DFT results

We ran r2SCAN-D4//ωB97X-D3(BJ) on the gas-phase dissociative electron attachment e⁻ + SiI(NMe2)2 → SiI(NMe2)⁻ + NMe2 (remark: not checked against measurements) and found that its thermochemical threshold energy at 0 K is 1.22 eV.
When the fragmentation of an isolated CoI(CO) molecule into CoI⁻ and CO upon electron attachment is calculated with CCSD(T)//ωB97X-D3(BJ) (remark: not checked against measurements; a ground state's spin is unsure), the thermochemical threshold energy at 0 K is 0.34 eV.
We ran ωB97M-V//ωB97X-D3(BJ) on the gas-phase dissociative ionization e⁻ + ZnPh → Zn + Ph⁺ + 2 e⁻ (remark: not checked against measurements) and found that its thermochemical threshold energy at 0 K is 9.11 eV.
When the reaction SO(OH)2(g) + e⁻ → S(OH)2⁺(g) + O(g) + 2e⁻ (parent molecule: sulfurous acid) is calculated with CCSD(T)//ωB97X-D3(BJ) (remark: not checked against measurements), the thermochemical threshold energy at 0 K is 13.77 eV.
When the gas-phase dissociative electron attachment e⁻ + SeMeCl → SeMe + Cl⁻ is calculated with B2GP-PLYP-D3(BJ)//ωB97X-D3(BJ) (remark: not checked against measurements), the thermochemical threshold energy at 0 K is -0.97 eV.
When the gas-phase dissociative ionization e⁻ + SnCl4(thf) → SnCl3(thf) + Cl⁺ + 2 e⁻ (thf: tetrahydrofuran) is calculated with ωB97M-V//ωB97X-D3(BJ) (remark: not checked against measurements), the thermochemical threshold energy at 0 K is 16.46 eV.
When neutral loss of CO on electron ionization of gaseous MnCl(CO)4 (products: MnCl(CO)3⁺ + CO + 2 e⁻) is calculated with r2SCAN-D4//ωB97X-D3(BJ) (remark: not checked against measurements), the thermochemical threshold energy at 0 K is 9.47 eV.
We ran B2GP-PLYP-D3(BJ)//ωB97X-D3(BJ) on the gas-phase dissociative ionization e⁻ + P(OEt) → P⁺ + OEt + 2 e⁻ (remark: not checked against measurements; a structure keeps a stray imaginary mode) and found that its thermochemical threshold energy at 0 K is 13.63 eV.
When the gas-phase dissociative electron attachment e⁻ + InMe(OSiMe3) → InMe⁻ + OSiMe3 is calculated with ωB97M-V//ωB97X-D3(BJ) (remark: not checked against measurements), the thermochemical threshold energy at 0 K is 2.54 eV.
We ran ωB97M-V//ωB97X-D3(BJ) on the gas-phase dissociative electron attachment e⁻ + AlCpH2 → AlH2⁻ + Cp (remark: not checked against measurements) and found that its thermochemical threshold energy at 0 K is 2.39 eV.
We ran r2SCAN-D4//ωB97X-D3(BJ) on the gas-phase dissociative ionization e⁻ + SiCl3(OiPr) → SiCl2(OiPr) + Cl⁺ + 2 e⁻ (remark: not checked against measurements) and found that its thermochemical threshold energy at 0 K is 17.71 eV.
We ran PBE0-D3(BJ)//ωB97X-D3(BJ) on the gas-phase dissociative electron attachment e⁻ + InCl3(thf) → InCl2(thf)⁻ + Cl (thf: tetrahydrofuran) (remark: not checked against measurements) and found that its thermochemical threshold energy at 0 K is 1.14 eV.
When the gas-phase dissociative ionization e⁻ + HfCp2H2 → HfCp2H⁺ + H + 2 e⁻ is calculated with B2GP-PLYP-D3(BJ)//ωB97X-D3(BJ) (remark: not checked against measurements), the thermochemical threshold energy at 0 K is 8.74 eV.
When the gas-phase dissociative ionization e⁻ + SiMe3(nPr) → SiMe2(nPr) + CH3⁺ + 2 e⁻ is calculated with PBE0-D3(BJ)//ωB97X-D3(BJ) (remark: not checked against measurements), the thermochemical threshold energy at 0 K is 13.79 eV.
When the reaction Ir(PF3)3(g) + e⁻ → Ir(PF3)2(g) + PF3⁺(g) + 2e⁻ is calculated with PBE0-D3(BJ)//ωB97X-D3(BJ) (remark: not checked against measurements), the thermochemical threshold energy at 0 K is 13.18 eV.
We ran PBE0-D3(BJ)//ωB97X-D3(BJ) on the appearance of Br⁺ from gaseous SiBr2 under electron impact (co-products: SiBr + 2 e⁻) (remark: not checked against measurements) and found that its thermochemical threshold energy at 0 K is 15.44 eV.
We ran PBE0-D3(BJ)//ωB97X-D3(BJ) on the gas-phase dissociative ionization e⁻ + nBuOH → CH2CH2OH⁺ (rearranged) + C2H5 + 2 e⁻ (parent molecule: 1-butanol) and found that its thermochemical threshold energy at 0 K is 9.99 eV.
We ran CCSD(T)//ωB97X-D3(BJ) on the gas-phase dissociative ionization e⁻ + 1-C4H8 → CH3CH2CHCH⁺ (rearranged) + H + 2 e⁻ (parent molecule: 1-butene) and found that its thermochemical threshold energy at 0 K is 11.96 eV.
When the gas-phase dissociative electron attachment e⁻ + ZnEtBr → ZnBr⁻ + C2H5 is calculated with PBE0-D3(BJ)//ωB97X-D3(BJ) (remark: not checked against measurements), the thermochemical threshold energy at 0 K is 0.62 eV.
We ran r2SCAN-D4//ωB97X-D3(BJ) on ion-pair production in the gas phase (e + WOBr2 → WBr2⁺ + O⁻ + e) (remark: not checked against measurements; a ground state's spin is unsure) and found that its thermochemical threshold energy at 0 K is 14.09 eV.
We ran ωB97M-V//ωB97X-D3(BJ) on the gas-phase ion-pair formation e⁻ + MoFCl → MoCl⁺ + F⁻ + e⁻ (remark: not checked against measurements) and found that its thermochemical threshold energy at 0 K is 9.76 eV.
When the process e⁻ + Fe(PF3)3 → Fe(PF3)2 + PF3⁻ (dissociative attachment, gas phase) is calculated with r2SCAN-D4//ωB97X-D3(BJ) (remark: not checked against measurements), the thermochemical threshold energy at 0 K is 2.01 eV.
When the gas-phase dissociative electron attachment e⁻ + RhCp(CO)(SMe2) → RhCp(SMe2)⁻ + CO is calculated with B2GP-PLYP-D3(BJ)//ωB97X-D3(BJ) (remark: not checked against measurements), the thermochemical threshold energy at 0 K is 1.83 eV.
When the gas-phase dissociative ionization e⁻ + MnBr2 → MnBr⁺ + Br + 2 e⁻ is calculated with ωB97M-V//ωB97X-D3(BJ) (remark: not checked against measurements), the thermochemical threshold energy at 0 K is 11.61 eV.